{"formula": "interface between Gd₃Si₅ and GaAs(100)", "xc": "r2SCAN with HSE06 band edges", "remark": "this method failed a lab check: a barrier's change between two contacts on one III–V crystal; this method failed a lab check: a barrier's change between two nitrides or other such compounds on Si or Ge; 4f levels left out", "n-type barrier height [eV]": 0.170, "p-type barrier height [eV]": 1.06}
{"formula": "CaF₂(110) covered by ScSi(010)", "xc": "r2SCAN+rVV10 with HSE06 band edges", "remark": "this method failed a lab check: a barrier's change between two metals on one substrate", "n-type barrier height [eV]": 1.49, "p-type barrier height [eV]": 8.00}
{"formula": "Cmcm ScSi(010) on P21/c HfO2(11-1)", "xc": "r2SCAN+rVV10 with HSE06 band edges", "remark": "this method failed a lab check: a barrier's change between two metals on one substrate", "n-type barrier height [eV]": 1.02, "p-type barrier height [eV]": 4.64}
{"formula": "La₂O₂Se(011̄1) covered by YP(100)", "xc": "r2SCAN+rVV10 with HSE06 band edges", "remark": "this method failed a lab check: a barrier's change between two metals on one substrate", "n-type barrier height [eV]": 1.51, "p-type barrier height [eV]": 1.75}